Calculated properties

formula & case & method & remark & result \\
\hline
conversion of adsorbed H$_{2}$O$_{2}$ and adsorbed chlorine into adsorbed OOH and adsorbed HCl on Ir(111) & - & rev-vdW-DF2 & not checked against measurements & Δ$_{r}$E for separately adsorbed species 1.13 eV \\
amorphous Si$_{3}$N$_{4}$ with surface densities of 4.3 NH$_{2}$ and 4.3 NH per nm² & reaction N-H* + Hf(MeCp)2Me2 → N-Hf(MeCp)2Me* + CH4 (Hf(MeCp)2Me2 = dimethylbis(methylcyclopentadienyl)hafnium) at a full inhibitor layer of acetylacetone (enol) (bound by Hacac + NH2* → C5H7O2* + NH3; 3.4 per nm²), less one molecule per cell,, 1.16 nm² periodic slab model & rev-vdW-DF2//r2SCAN+rVV10 & not checked against measurements; a spectator ligand has slipped on or left its metal; its edge-sharing tetrahedra may be unusually reactive; one patch of a glass that a learned potential made; the slab has a lower form & reaction energy to the adsorbed products, relative to the separated reactants 1.26 eV \\
otherwise clean GaN(10$\bar{1}$0) surface & reaction OH* → O* + H* (decomposition of an adsorbed fragment; the group's H moves to a surface N atom that is three or more bonds from its site, and its O atom bonds to a surface Ga atom that is two bonds from its site) at two bonded surface atoms (Ga-OH and N-H), 1.32 nm² simulation cell & rev-vdW-DF2//r2SCAN+rVV10 & not checked against measurements & reaction energy, E(products) − E(reactants) 0.71 eV; reaction energy to the product, at the best site found 0.27 eV \\
dissociation of adsorbed HCO into adsorbed CH and O on Co/Si-terminated CoSi(100) at a preadsorbed Si coverage of 13.7 nm⁻² & periodic surface cell of 1.17 square nanometres & rev-vdW-DF2 & not checked against measurements; the surface itself rearranges & Δ$_{r}$E for separately adsorbed species -1.10 eV \\
reaction AlH$_{3}$I* + TaI$_{4}$* → TaHI$_{4}$* + AlH$_{2}$I* on the Al-terminated Al$_{3}$Ta(110) surface & - & optB88-vdW//rev-vdW-DF2 & this method puts whole depositions too far uphill & Δ$_{r}$E for separately adsorbed species -0.04 eV \\
BSG oxide with a 4:15 B-to-Si atomic ratio (simulation cell Si$_{30}$B$_{8}$O$_{72}$) & reaction B-O + NH3 → B-NH2 + H-O of one molecule with one B-O bond, for one 1.36 Å B–O bond chosen for a low-energy transition state, attacked B bonded to 3 O, leaving O bonded to 1 B and 1 Si with a bond angle of 141° & rev-vdW-DF2 on r2SCAN+rVV10 geometries & the same calculation in r2SCAN+rVV10 missed its lab check on reaction energies; the glass is a bond-switching model & reaction energy relative to the gas-phase molecule and the pristine glass (negative = exothermic) -0.17 eV \\
hydrogen loss from EtCp on Mo(110) (EtCp_ad → cyclo[C(CHCH$_{3}$)CHCHCHCH]_ad + H_ad) & - & r2SCAN+rVV10//rev-vdW-DF2 & not checked against measurements & Δ$_{r}$E for separately adsorbed species -0.78 eV \\
amorphous Ta2O5 with 4.7 OH per nm² & reaction MoOCl4 → MoOCl3* + Cl* (with one of the surface's O pulled off it and onto the Mo), 1.27 nm² cell & optB88-vdW//r2SCAN+rVV10 & not checked against measurements; one patch of a glass that a learned potential made; other bonds change too; the slab has a lower form & reaction energy to the adsorbed products, relative to the separated reactants -1.80 eV \\